Simulation summary

## triclinic SrZnSn(PO$_4$)$_2$ [P$\bar{1}$, triclinic]
DFT-r2SCAN results
hole eff. mass (a direction): 1.3 m0
m$_h$* (8° from b): 45 m0

## rhombohedral Ca$_7$SeBr$_{12}$ [R$\bar{3}$, rhombohedral]
r2SCAN+rVV10 results
ab-plane hole mass: 3.0 m0
m$_h$* along c: 4.0 m0

## orthorhombic Cs$_2$MnSnTe$_4$ [Fddd, orthorhombic]
r2SCAN+rVV10 results
effective mass of holes in the b direction: 1.9 m0
hole eff. mass (a direction): 5.1 m0
m$_h$* along c: 5.1 m0

## monoclinic CsK$_2$AsF$_6$ [P2$_1$/c, monoclinic]
DFT-r2SCAN results
effective mass of holes in the b direction: 4.6 m0
hole mass 5° off the a-axis: 7.5 m0
hole effective mass at 5° from the normal to the ab plane: 30 m0

## orthorhombic K$_3$RuO$_3$ [Cmcm, orthorhombic]
DFT-r2SCAN results
m$_h$* along c: 7.5 m0
effective mass of holes in the b direction: 34 m0

## Li9CrN5 [P-1]
DFT-r2SCAN results
m$_h$* (6° from b): 2.7 m0
hole eff. mass (6° from c): 19 m0

## orthorhombic MnCr$_2$TaO$_8$ [Cmmm, orthorhombic]
r2SCAN+U results
m$_h$* along c: 1.8 m0
hole eff. mass (a direction): 4.3 m0
effective mass of holes in the b direction: 4.8 m0

## tetragonal Nb$_2$Co$_2$InBi [I$\bar{4}$2d, tetragonal]
DFT-r2SCAN results
ab-plane hole mass: 0.51 m0
m$_h$* along c: 1.8 m0